Calculated properties

[DFT-HSE06] NaAlAg2Cl6 (space group R3), at 6 GPa: volume = 19.8 Å³ per atom
[DFT-HSE06] Ag2BiGaS4 (space group I-42m, No. 121): formation energy = -0.37 eV per atom
[LDA (VWN)] CdZn5Te6 (space group P3m1): computed band gap = 0.68 eV
[DFT-r2SCAN] Cu2HgGeSe2Te2 (space group Fmm2, No. 42): density of states within about 0.4 eV of the Fermi level = 0.145 states/eV per atom
[PET-MAD-S 1.6 (machine-learned potential)] In4Al3Sb2As5 (space group R3m, No. 160): volume = 27.8 Å³ per atom
[GW (G0W0 from PBE)] C14H10Br2 (space group P21/c, No. 14): computed band gap = 5.77 eV
[r2SCAN+D3(BJ)] Zr2TiSe3Te3 (space group P3m1), at 4.5 GPa: density of states within about 0.2 eV of the Fermi level = 0.274 states/eV per atom
[DFT-PBEsol] Fe2GaC (space group P-6m2, No. 187), biaxially strained by -3% in the (10-10) plane: volume = 10.0 Å³ per atom